DFT results

When cubic AuZr4S8 (#216) is calculated with r²SCAN, the modulus of rigidity (G) is 24.8 GPa, the elastic modulus is 66.0 GPa, the Poisson's ratio σ is 0.33, the theoretical density is 4.57 g/cm3, the B is 65.8 GPa and the universal elastic anisotropy (AU) is 0.55.

We ran r²SCAN on tetragonal MnNi5As (#123) and found that its modulus of rigidity (G) is 74.3 GPa, its elastic modulus is 195 GPa, its Poisson's ratio σ is 0.31, its theoretical density is 8.35 g/cm3, its B is 172 GPa and its universal elastic anisotropy (AU) is 0.70.

We ran r²SCAN on tetragonal La2Pd3ZnAl4 (#115) and found that its modulus of rigidity (G) is 20.2 GPa, its elastic modulus is 56.8 GPa, its Poisson's ratio σ is 0.40, its theoretical density is 6.45 g/cm3, its B is 96.7 GPa and its universal elastic anisotropy (AU) is 1.9.

When tetragonal TiPt2Cu (#139) is calculated with r²SCAN, the modulus of rigidity (G) is 94.7 GPa, the elastic modulus is 249 GPa, the Poisson's ratio σ is 0.32, the theoretical density is 14.6 g/cm3, the B is 227 GPa and the universal elastic anisotropy (AU) is 0.86.

We ran r2SCAN+U on monoclinic Cu3NiO(PO4)2 (#14) and found that its modulus of rigidity (G) is 59.3 GPa, its elastic modulus is 153 GPa, its Poisson's ratio σ is 0.29, its theoretical density is 4.76 g/cm3, its B is 123 GPa and its universal elastic anisotropy (AU) is 0.21.

When hexagonal Hf3Co2RhAl3 (#189) is calculated with r²SCAN, the modulus of rigidity (G) is 68.5 GPa, the elastic modulus is 179 GPa, the Poisson's ratio σ is 0.31, the theoretical density is 9.72 g/cm3, the B is 152 GPa and the universal elastic anisotropy (AU) is 1.2.

When ScRh3Ga2 (P-3m1) is calculated with r²SCAN, the modulus of rigidity (G) is 80.1 GPa, the elastic modulus is 211 GPa, the Poisson's ratio σ is 0.31, the theoretical density is 9.50 g/cm3, the B is 190 GPa and the universal elastic anisotropy (AU) is 0.03.

We ran r²SCAN on rhombohedral NH4MnAs3S6 (#146) and found that its modulus of rigidity (G) is 12.5 GPa, its elastic modulus is 31.4 GPa, its Poisson's ratio σ is 0.26, its theoretical density is 2.96 g/cm3, its B is 19.8 GPa and its universal elastic anisotropy (AU) is 1.5.